With r²SCAN+rVV10, we obtain for Cs2CeHgCl6 (Pmmn, No. 59) a magnitude of CQ(Hg) of 41.8 MHz and a highest Hg NQR frequency of 23.4 MHz.
Calculations on NiIrSn2 (Pmma, No. 51) with r2SCAN yield a magnitude of CQ(Ir) of 717 MHz and a highest Ir NQR frequency of 359 MHz.
With r2SCAN, we obtain for Sr3CaCu (P21/m, No. 11) a magnitude of CQ(Cu) of 17.6 MHz and a highest Cu NQR frequency of 9.43 MHz.
Calculations on SrIrIO6 (P312, No. 149) with r2SCAN yield a magnitude of CQ(Ir) of 60.9 MHz and a highest Ir NQR frequency of 30.4 MHz.
Calculations on La2Pd4AuGe3 (P-4m2) with r2SCAN yield a magnitude of CQ(Au) of 196 MHz and a highest Au NQR frequency of 98.2 MHz.
With r2SCAN, we obtain for Co2NiIr (I-4m2, No. 119) a magnitude of CQ(Ir) of 9.40 MHz and a highest Ir NQR frequency of 4.70 MHz.
With r2SCAN, we obtain for Pd2AuBi (P4/mmm, No. 123) a magnitude of CQ(Au) of 111 MHz and a highest Au NQR frequency of 55.5 MHz.
With r2SCAN, we obtain for Hf2AuSi2 (P4/mbm, No. 127) a magnitude of CQ(Au) of 81.9 MHz, a highest Au NQR frequency of 41.0 MHz and a silicon electric field gradient (EFG) asymmetry parameter of 0.19.